DFT results

When rhombohedral Zr6ON3 in R3, rhombohedral is calculated with BLYP (remark: doubtful: it includes the strain energy of another functional's geometry), the excess enthalpy over a mechanical mixture of R-3c Zr3O2 and R-3c Zr3N2 is -13.70 meV/atom.